First-principles data

- GeBr<sub>4</sub> (germanium tetrabromide) in I-42m, constrained to the SiBr<sub>4</sub> lattice: M06-SX computed smallest valence-to-conduction band gap at the same k-point 4.950 eV